Calculated properties

Formula, Case, Theory, Remark, ¹⁷O quadrupole coupling constant (C_Q) [MHz]
amorphous indium zinc oxide with an atomic In:Zn ratio of 1:3, "O atom (bonded to 1 In and 3 Zn; 3.78 Å from the defect) at an O vacancy holding one H (charge +1; as H on metal; the missing O was bonded to 3 In and 1 Zn; nearest metals Zn at 2.0 Å, In at 2.1 Å, In at 2.2 Å, In at 2.7 Å and Zn at 2.8 Å)", HSE06 on r2SCAN geometries, such values missed their lab check; a learned potential made the glass, 2.27